Computed values

Calculations on Nb substituting for La in rhombohedral LaGaO3 (R-3c) (1 in 6) with GGA-PBEsol yield a total spin moment per cell of 1.938 Bohr magnetons and a maximum atom-resolved spin moment of 0.976 Bohr magnetons. Calculations on In<sub>Ge</sub> in trigonal Sr<sub>3</sub>Ga<sub>3</sub>Ge<sub>2</sub>TaO<sub>14</sub> (P321) (site fraction 1/4) with GGA-PBEsol yield a total spin moment per cell of 1 Bohr magnetons and a maximum atom-resolved spin moment of 0.282 Bohr magnetons.